Calculated properties

Formula & Space group & Theory & Volume [Å3/atom] \\
\hline
TiW3P4 & Pm & r2SCAN & 15 \\
Y$_3$GeTe$_2$ & Immm, orthorhombic & r2SCAN+rVV10 & 28 \\